Simulation summary

Formula; Case; Theory; Remark; C_Q(⁷¹Ga) [MHz]
amorphous oxide of Ga and Zn in the atomic ratio 2:1; "Ga atom (bonded to 4 O; 4.00 Å from the defect) at an O vacancy holding two H (charge 0; as two H on metals; the missing O was bonded to 3 Ga; nearest metals Ga at 1.6 Å, Ga at 2.2 Å, Ga at 3.1 Å, Zn at 3.2 Å and Ga at 3.3 Å)"; LAK on r2SCAN geometries; "such values missed their lab check; a learned potential made the glass"; -15.1